DFT results

formula  symmetry  case  method  remark  result
reaction Ti(CH3)Cl3(g) + 4 Al(CH3)3(g) + 7/2 H2(g) → TiAl(s) + 3 Al(CH3)2Cl(g) + 7 CH4(g)  -  -  ωB97M-V with measured sublimation enthalpies and rev-vdW-DF2's formation energy of the solid  this method missed its lab check  ΔH(298 K) of reaction -5.75 eV
B6 Ca3 Rh8  Fmmm  structure optimized with r2SCAN, axes chosen so that c > b > a  HSE06 hybrid DFT  -  areal ballistic conductance for transport normal to the (111) plane 0.314 ×10¹⁵ S/m²